Calculated properties

When rhombohedral HfGa2CaO6 in R-3, no. 148 (3 GPa) is calculated with DFT (PBEsol), the calculated electronic band gap is 3.89 eV.